DFT results

Task: estimate the PBE+D3(BJ) result for ordered GaSe<sub>0.5</sub>S<sub>0.5</sub> (P3m1, no. 156) (+2% [11-20] uniaxial strain).
Answer: hole mass (harmonic mean over directions) 0.269 m_e, energy relative to the unstrained cell 2.341 meV/atom and uniaxial stress, positive in tension 1.715 GPa

Q: What does MACE-MPA-0 (machine-learned potential) give for AuSn<sub>2</sub>Sb<sub>2</sub> (Aea2, no. 41)?
A: The volume is 26.5 Å³ per atom.

Q: What does PBE+D3(BJ) give for ScPSe<sub>2</sub>Te<sub>2</sub> (P-6m2, no. 187)?
A: The volume is 23.6 Å³ per atom.

Q: What does RPBE give for ScGa<sub>2</sub>BP<sub>4</sub> (Pm, no. 6) (P = 8 GPa)?
A: The calculated smallest direct gap is 0.759 eV.

Task: estimate the GGA-PBEsol result for YSc<sub>2</sub>Ga<sub>2</sub>N<sub>5</sub> (R3m, no. 160).
Answer: formation energy -1.22 eV per atom

Q: What does GGA-PBEsol give for ZnGa<sub>6</sub>SiN<sub>8</sub> (Pm, no. 6)?
A: The mean distance from the Ga site to its 4 nearest neighbours is 1.941 Å.

Task: estimate the GGA-PBEsol result for Si3C2Ge (Imm2) (-4.5% biaxial strain in the (001) plane).
Answer: longest distance from Ge to its first shell of neighbours 2.368 Å and strain normal to the (001) plane 3.412 %

Task: estimate the GGA-PBEsol result for rock-salt germanium carbide.
Answer: bulk modulus 186 GPa